bare cubic-phase TaN(100) with a distortion, reaction Hf(OiPr)4 → C12H27HfO4* + H* (by C-H scission, on the surface's metal atoms; Hf(OiPr)4 = tetraisopropoxohafnium), slab cell with a surface area of 1.54 nm² / r2SCAN+rVV10 (remark: a structure isn't fully relaxed; the ideal slab's distortion is peculiar to this cell) / Bader charge of the reacting Ta atom at the transition state 1.86 e / Bader charge of the reacting C atom at the transition state -0.25 e / Bader charge of the reacting H atom at the transition state -0.17 e